DFT results

Bi3O12SbW2 (space group P1, no. 1), temperature: 900, doping: 19
functional: r²SCAN
electron inertial (conductivity) effective mass at 900 K for n = 10¹⁹ cm⁻³: 1.54 m₀
complexity factor at 900 K under 10¹⁹ cm⁻³ electron doping: 1.2
n-type PF_max (900 K, τ = 10 fs): 27.0 μW/(cm K²)
maximum n-type power factor along the best axis at 900 K (τ = 10 fs): 51.1 μW/(cm K²)
thermoelectric power factor (PF) anisotropy ratio, best/worst axis, with electron doping optimized for the best axis (T = 900 K): 240.6
hole conductivity effective mass at 900 K and a carrier concentration of 10¹⁹ cm⁻³: 8.13 m₀